First-principles data

Q: What does LAK ΔSCF on r2SCAN geometries give for a W atom (bonded to 2 O at 2.06 to 2.43 Å and 8 W at 2.60 to 3.27 Å; in the electrode's outer plane) in a stack of m-HfO2(010) between two W(110) contacts (5.6 extra O/nm²) (remark: atoms' shifts narrowly missed their lab check; one small model of the interface)?
A: The core-level W 4f7/2 binding energy (from the Fermi level, calibrated to one measured line) is 31.09 eV and the core-level W 4f binding-energy shift (relative to the mean line inside the electrode) is -0.06 eV.

Task: estimate the hybrid DFT (HSE06) result for amorphous InGaZnO with metal composition In:Ga:Zn = 2:3:1 in atomic ratio (remark: a learned potential made the glass).
Answer: share of the highest filled state on In 2 %, share of the highest filled state on Ga 2 %, share of the highest filled state on Zn 7 % and share of the highest filled state on O 89 %

Q: What does ωB97M-V//ωB97X-D3(BJ) give for gaseous ClO2 (name: chlorine dioxide)?
A: The change in the cation's energy on relaxing from the neutral's geometry is -0.29 eV and the change in the anion's energy on relaxing from the neutral's geometry is -0.39 eV.

Q: What does r2SCAN+rVV10 give for the band of the Si-H stretch of SiH bonded to three Si (one mode per cell) at the reacting site before the step SiH2Cl2(g) → SiHCl2* + H* (at two bonded surface atoms (bare Ge and bare Ge)) on otherwise H-terminated Si(110) (1.3 nm² surface cell) (remark: not checked against measurements; this method's intensities are noisy on Si and Ge, and weak ones by twofold or more)?
A: The infrared intensity (per cell, field normal to the surface) is 13 km/mol.

Q: What does CCSD(T)//ωB97X-D3(BJ) give for the gas-phase dissociative electron attachment e⁻ + Ga(OMe) → Ga + OCH3⁻ (remark: not checked against measurements)?
A: The thermochemical threshold energy at 0 K is 2.60 eV.

Q: What does DFT (r2SCAN) give for a single interstitial Ti atom in a-Ti42Si8N50 (inserted into the largest voids, then relaxed, average over sites) (remark: this method missed its lab check; a learned potential made the glass; single hops understate the barrier to diffusion)?
A: The barrier of the easiest single hop is 1.45 eV and the solution energy at the easiest hop's saddle (against bulk Ti) is -0.09 eV.

Q: What does B3LYP-D4/C-PCM give for the intermediate in the aqueous cleavage of the Si-O bond of Si(CH2SiH3)(OH)2-OSiH3 (a cluster model of a low-k film or a silane's monolayer) by F⁻ (3 further explicit waters, etchant at 1 mol/L, associative path; at this point: adduct)?
A: The Si-O distance (bond to the leaving group) is 1.758 Å, the Si-F distance (new bond) is 1.788 Å and the angle between the new bond and the bond to the leaving group is 174 degrees.

Q: What does r2SCAN ΔSCF on r2SCAN+rVV10 geometries give for a C atom (in C3H7Cl2Si; bonded to 2 H, C and Si) of reacted Si(nPr)Cl3 (split into C3H7Cl2Si (on Cu) and Cl (on Cu)) on clean Cu(111) (surface coverage 1.14 nm⁻²) (remark: not checked against measurements; other products may be lower)?
A: The core-level C 1s binding-energy shift (relative to C bonded to 2 H, C and Si in gaseous Si(nPr)Cl3, after adding the adsorbate-free surface's work function) is -1.90 eV, the initial-state part of the C 1s shift (relative to C bonded to 2 H, C and Si in gaseous Si(nPr)Cl3, after adding the adsorbate-free surface's work function) is 0.07 eV and the final-state (screening) part of the C 1s shift (relative to C bonded to 2 H, C and Si in gaseous Si(nPr)Cl3, after adding the adsorbate-free surface's work function) is -1.97 eV.

Task: estimate the rev-vdW-DF2 result for the dissociation step *C2H5 → *CH3 + *CH2 on the (111) facet of Ir.
Answer: C-C distance in the transition state (breaking bond) 1.88 Å, magnitude of the transition state's imaginary frequency (rigid slab) 552 cm-1, net Bader charge on the adsorbate in the transition state -0.07 e and zero-point correction to the forward barrier -0.08 eV

Q: What does RPBE give for the L12 Al3Sc(111) / about 10 Å of melt-quenched TiN / L12 Al3Sc(111) junction (lowest-energy structure out of 3 small models, stacking bottom to top, close-packed rows parallel, leads twin-related to each other) (remark: the same calculation in r2SCAN missed its lab check; a learned potential made the glass; the film has reacted with the leads)?
A: The rigid work of separation (at the weakest rigid cut) is 2.13 J/m², the rigid work of separation (between the lower Al3Sc and the TiN) is 6.18 J/m² and the rigid work of separation (between the TiN and the upper Al3Sc) is 2.67 J/m².

Task: estimate the r2SCAN+rVV10 result for a free-standing (10-11) film of 2 cation layers cut from hexagonal (P-3m1) La2O3 (Miller indices referred to a 3.9 × 3.9 × 6.1 Å cell, clean surface) (remark: not checked against measurements; the film left that phase as it relaxed, and what it became depends on the search).
Answer: mean cation Bader charge in cation layer 1 (counted from the surface, mean of both faces) 2.07 e

Task: estimate the LAK ΔSCF on r2SCAN geometries result for a Ga atom (neighbours O at 1.80, 1.80, 1.88 and 1.91 Å; nearest metal Zn at 2.97 Å; 2.62 Å from the defect) at an O vacancy (charge +2; the missing O was bonded to 2 In and 1 Ga; nearest metals In at 2.1 Å, In at 2.5 Å, Ga at 2.6 Å, Ga at 3.2 Å and Zn at 3.6 Å) in amorphous InGaZnO4 of low density (5.53 g/cm³) (remark: not checked against measurements; a learned potential made the glass; includes a lasting rearrangement of the glass; without the cell's charged background, about 0.2 eV higher per unit of positive charge).
Answer: core-level Ga 2p binding-energy shift (relative to its element's mean in the defect-free film) 0.13 eV

Q: What does r2SCAN-D4/SMD//B3LYP-D4 give for the reaction of HF with Si(OSiH3)(OH)2–OSiH3 (model compound for SiO2) that cleaves the Si–O linkage in aqueous solution (microsolvated by 2 extra waters, 1 mol/L etchant, associative route) (remark: this method missed its lab check; the change with temperature is unreliable)?
A: The log10 of the Eyring rate per bond in s⁻¹ (80 °C, 1 mol/L of etchant) is 3.0.

Q: What does r2SCAN-D4/SMD//B3LYP-D4 give for the aqueous cleavage of the Si-N bond of Si(OPO(OH)2)(OH)2-NHSiH3 (a cluster model of nitride in phosphoric acid) by HF (microsolvated by 3 extra waters, 1 mol/L etchant, associative route) (remark: this method missed its lab check)?
A: The Gibbs energy of the reactant complex relative to the separated reactants (25 °C) is -25.6 kJ/mol, the Gibbs energy of the first transition state relative to the separated reactants (Si-F forms, 25 °C) is 4.2 kJ/mol, the Gibbs energy of the intermediate relative to the separated reactants (adduct, 25 °C) is -44.1 kJ/mol, the Gibbs energy of the second transition state relative to the separated reactants (Si-N breaks, 25 °C) is -31.9 kJ/mol and the Gibbs energy of the product complex relative to the separated reactants (25 °C) is -84.9 kJ/mol.

Q: What does r2SCAN+rVV10 on r2SCAN geometries give for one impact of a neutral 15 eV Ar atom on clean Mo(110) (0° off normal, aimed 0.1 Å from the uppermost Mo, initial line of flight 0.10 Å from top Mo and 1.47 Å from Mo at depth 2.1 Å, T_sub = 0 K, at the time step with the largest force on the projectile) (remark: not checked against measurements; one trajectory, not a mean)?
A: The potential energy (relative to the slab at rest and the projectile far away) is 11.25 eV.

Task: estimate the DFT-PBEsol result for As at the O position (As(O)) in wurtzite BeO [#186] (charge state -1).
Answer: on-site force constant of As (softest direction) 27.5 eV/Å², on-site force constant of As (intermediate direction) 27.5 eV/Å² and on-site force constant of As (stiffest direction) 27.7 eV/Å²

Q: What does DD-r2SCAN give for Sb at the Si position (Sb(Si)) in Si2N2O [#36] (charge-state-specific ground-state geometry) (remark: the supercell may bias an open shell's anisotropy; not checked against measurements)?
A: The lowest principal value of the elastic dipole (positive if it expands the crystal) (charge 0) is 2.5 eV, the middle principal value of the elastic dipole (positive if it expands the crystal) (charge 0) is 9.0 eV and the highest principal value of the elastic dipole (positive if it expands the crystal) (charge 0) is 19.6 eV.

Q: What does ωB97X-D3(BJ) give for gaseous Br2 (name: bromine)?
A: The Br-Br distance is 2.273 Å.

Q: What does HSE06 on r2SCAN geometries give for an O atom (bonded to 2 In and 2 Zn; 3.91 Å from the defect) at an O vacancy holding one H (charge +1; as H on metal; the missing O was bonded to 1 In, 1 Ga and 2 Zn; nearest metals Zn at 1.6 Å, In at 2.0 Å, Ga at 2.5 Å, Zn at 3.1 Å and Zn at 3.3 Å) in amorphous In-Ga-Zn oxide (In:Ga:Zn = 1:1:2) (remark: such values missed their lab check; a learned potential made the glass; includes a lasting rearrangement of the glass)?
A: The quadrupole coupling C_Q of ¹⁷O is -2.02 MHz.

Q: What does HSE06 on r2SCAN+rVV10 geometries give for calcium and hafnium co-doped Al0.75Sc0.25N, rocksalt phase, at 2.08% and 2.08% of the cation sites, respectively (unstressed, disorder represented by a single Al34Sc12HfCaN48 quasirandom cell) (remark: this method missed its lab check)?
A: The computed band gap (counting any defect levels) is 2.62 eV.

Q: What does r2SCAN + T-matrix and Boltzmann transport give for a H interstitial defect (H(i)) in 4H-SiC (polytype 4H, defect charge +1, defect conc. 1E20/cm3, excl. free-carrier scattering) (remark: this method missed its lab check on dopants that give free carriers; the defect's scattering is probably a little low; rough, as an atom is too loosely held to be harmonic)?
A: The mean phonon-defect scattering rate from the force-constant change alone (2 THz) is 0.19 ns⁻¹, the mean phonon-defect scattering rate from the force-constant change alone (3 THz) is 1.8 ns⁻¹, the mean phonon-defect scattering rate from the force-constant change alone (4 THz) is 97 ns⁻¹, the mean phonon-defect scattering rate from the force-constant change alone (6 THz) is 120 ns⁻¹, the mean phonon-defect scattering rate from the force-constant change alone (8 THz) is 38 ns⁻¹ and the mean phonon-defect scattering rate from the force-constant change alone (12 THz) is 55 ns⁻¹.

Task: estimate the r2SCAN+rVV10 result for one Y adatom on free-standing monolayer h-BN with a four-atom hole (one N and its three neighbours) whose 6 rim atoms are replaced by O (at the site where it adsorbs).
Answer: Bader charge of Y 1.08 e, Hirshfeld moment of Y 0.22 μB, net spin moment 1 μB, shortest Y-O distance 2.37 Å and shortest Y-B distance 2.65 Å

Task: estimate the ωB97M-V//ωB97X-D3(BJ) result for O⁻ formation from gaseous NbO2F by electron-induced ion-pair dissociation, leaving NbOF⁺ (remark: not checked against measurements; unsure, as CCSD(T) disagrees).
Answer: thermochemical threshold energy at 0 K 13.13 eV

Task: estimate the r2SCAN+rVV10 result for the reaction O-H* + SiPh(OMe)3 → O-SiPh(OMe)2* + MeOH (SiPh(OMe)3 = trimethoxy(phenyl)silane) on SiOCH, modeled as methylated amorphous SiO2 with 2.8 Si-CH3 and 1.4 OH per nm² (surface cell area 1.45 nm²) (remark: this method missed its lab check on barriers; one patch of a glass that a learned potential made; the slab may have a lower form).
Answer: activation barrier (from the adsorbed state) 1.29 eV and transition-state energy (relative to the separated reactants) 0.16 eV

Task: estimate the r2SCAN molecular dynamics result for a recoiling N atom in Si3N4 (β-Si3N4 structure, on a threefold axis, bonded to 3 Si, 182-atom cell at 0 K, kicked along [-0.01 0.26 -0.26 -1], 64° from pointing at a bonded neighbour, on a line that passes 1.5 Å from the N atom 2.4 Å ahead).
Answer: farthest excursion of the struck atom (after a recoil of 11.9 eV) 1.57 Å, farthest excursion of the struck atom (after a recoil of 14.3 eV) 1.83 Å, farthest excursion of the struck atom (after a recoil of 15.7 eV) 2.01 Å and farthest excursion of the struck atom (after a recoil of 17.2 eV) 3.21 Å

Q: What does RPBE on r2SCAN+rVV10 geometries give for one tungsten atom on an unsupported, defect-free monolayer of 1H-MoTe2 (remark: the same calculation in r2SCAN+rVV10 missed its lab check)?
A: The binding energy (at its deepest site, against the free atom, positive if bound) is 4.78 eV and the energy relative to the free atom (at the transition state for passing through) is -0.76 eV.

Task: estimate the transition-state theory with Eckart tunneling on ωB97M-V//ωB97X-D3(BJ) result for Pt(CH3)2 + N2O → PtO(CH3)2 + N2 (O transfer, gas phase) (remark: this method missed its lab check on rates).
Answer: log10 of the reaction probability per collision (100 °C, high-pressure limit) -18.3, log10 of the reaction probability per collision (200 °C, high-pressure limit) -15.1, log10 of the reaction probability per collision (300 °C, high-pressure limit) -13.1 and log10 of the reaction probability per collision (400 °C, high-pressure limit) -11.6

Task: estimate the harmonic transition-state theory on r2SCAN+rVV10//rev-vdW-DF2 result for the reaction Rh(acac)(CO)2* + O* → Rh(CH3C(O)CHC(CH2)O)(CO)2* + OH* on Rh(111) (acac: acetylacetonate) (remark: the same calculation in rev-vdW-DF2 missed its lab check on barriers; the barrier may be too low, as DFT didn't follow the whole path; the slab's lower magnetic state isn't used).
Answer: log10 of the forward rate constant in s⁻¹ (200 °C, per site at unit coverages) 3.5, log10 of the forward rate constant in s⁻¹ (300 °C, per site at unit coverages) 5.1, log10 of the forward rate constant in s⁻¹ (400 °C, per site at unit coverages) 6.2 and log10 of the backward rate constant in s⁻¹ (300 °C, per site at unit coverages) 2.6

Q: What does RPBE//rev-vdW-DF2 give for the reaction Ru(C6H6)(tmm)* → Ru(CH2C(CH)CH2)(C6H6)* + H* on Ru(0001) precovered with 12.6 O per nm² (1.59 nm² cell, tmm: trimethylenemethane) (remark: the barrier may be too low, as DFT didn't follow the whole path; any barrier to entering the layer is left out; the top lies below the separated reactants or products)?
A: The energy of the transition state relative to the gas-phase reactant is 2.20 eV.

Task: estimate the PBE0-D3(BJ)//ωB97X-D3(BJ) result for e + ZrF(OH)2 → OH + ZrF(OH)+ + 2e (dissociative ionization, gas phase) (remark: not checked against measurements).
Answer: thermochemical threshold energy at 0 K 12.24 eV

Task: estimate the r2SCAN+rVV10//rev-vdW-DF2 result for Ti(NH)Cl3* → Ti(HCl)NCl2* on N/Ti-terminated TiN(100) (remark: the same calculation in rev-vdW-DF2 missed its lab check).
Answer: activation barrier from the adsorbed reactant 2.70 eV

Task: estimate the HSE06 on r2SCAN geometries result for an O atom (bonded to 1 In, 2 Ga and 1 Zn at 1.88 to 2.18 Å) in In-Ga-Zn oxide (amorphous, 4:2:3 metal atomic ratio) (defect-free, melt-quenched sample 3) (remark: such values missed their lab check; a learned potential made the glass).
Answer: quadrupole coupling C_Q of ¹⁷O 3.05 MHz